| compound | method | minimum Rh-Rh bond length between adsorbate and surface [Å] | minimum adsorbate–surface C–Rh distance [Å] | minimum adsorbate–surface O–Rh distance [Å] | r_max(C–C), adsorbate-internal bonds [Å] | length of the Rh–C bond in the adsorbed state [Å] | length of the Rh–H bond in the adsorbed state [Å] |
|---|---|---|---|---|---|---|---|
| RhO(CH2CHCH2)* on Rh(100) | rev-vdW-DF2 | 2.56 | 2.13 | 1.98 | 1.48 | 2.32 | 1.80 |